[HSE06] InGeS (R-3m): computed least direct gap = 1.05 eV
[HSE06] barium manganese selenide (Ba2MnSe3) (Pnma): computed least direct gap = 2.53 eV
[HSE06] RbPrO2 (R-3m) (remark: 4f levels left out): computed least direct gap = 4.82 eV, computed band gap with spin-orbit coupling = 4.73 eV
[HSE06] Pb9(ClO4)2F16 (R-3): computed least direct gap = 6.18 eV
[r²SCANh] Cu2ZnSiSe3S (Cm): computed least direct gap = 1.71 eV, computed band gap with spin-orbit coupling = 1.68 eV, density = 5.02 g/cm³, energy above competing phases = 11 meV/atom
[HSE06] LaAsTe (Pnma): computed least direct gap = 0.55 eV
[HSE06] Mg2MnSnO6 (R3): computed least direct gap = 4.23 eV, computed band gap with spin-orbit coupling = 4.14 eV
[HSEsol] calcium gallium tin arsenide (CaGa2SnAs4) (I-42m): computed least direct gap = 0.85 eV, computed band gap with spin-orbit coupling = 0.75 eV, density = 4.68 g/cm³, energy above competing phases = 175 meV/atom